## BaZrTi2O7 (space group Imma)
DFT (LDA) results
formation energy: -3.39 eV/atom

## CaCdF2I2 (space group R-3m)
DFT-PBE results
formation energy: -1.77 eV/atom

## YSc<sub>2</sub>InN<sub>4</sub> (space group I-4m2)
optB88-vdW results
formation energy: -1.55 eV/atom

## CrN (space group P6<sub>3</sub>/mmc)
PET-OMat-S (machine-learned potential) results
formation energy: -0.60 eV/atom
lab value: CrN (Fm-3m): formation enthalpy -29.8 kcal/mol, or -0.646 eV/atom (298 K)